DFT results

r2SCAN run on low-density amorphous InGaZnO4 (5.24 g/cm³), O atom (bonded to 2 Ga and 1 Zn; 3.60 Å from the defect) at interstitial H (charge -1; as H on metal; nearest metals Ga at 1.6 Å, Ga at 2.5 Å, In at 2.7 Å, Ga at 3.2 Å and Ga at 3.8 Å) (remark: such values missed their lab check; a learned potential made the glass; usually not the lowest form at this charge) finished: nuclear quadrupole coupling constant C_Q of ¹⁷O = 5.22 MHz, asymmetry parameter of the nuclear quadrupole interaction = 0.66
transition-state theory on HSE06-D3(BJ)//r2SCAN+rVV10 run on non-crystalline SiO2 with 4.1 surface OH groups per square nanometer, HfCl4 adsorbed on a full inhibitor layer of butylphosphonic acid (bound by BuPO3H2 + OH* → PC4H10O3* + H2O; 3.4 per nm²), less one molecule per cell,, 1.45 nm² surface unit cell, gas-phase pressure of 10 Pa (remark: not checked against measurements; one patch of a glass that a learned potential made; the slab has a lower form; with estimated vibrations) finished: lg θeq for molecular adsorption at 250 °C, with no reactions considered = 0.0
r2SCAN+rVV10 run on bare Ru(0001), reaction SiMe2(C2H4CF3)(NMe2) → SiMe2(C2H4CF3)* + NMe2* (SiMe2(C2H4CF3)(NMe2) = (dimethylamino)dimethyl(3,3,3-trifluoropropyl)silane), 1.01 nm² cell (remark: crowded by its periodic images) finished: QTAIM charge of the reacting Ru atom at the transition state = 0.17 e, QTAIM charge of the reacting Si atom at the transition state = 2.55 e, QTAIM charge of the reacting N atom at the transition state = -1.29 e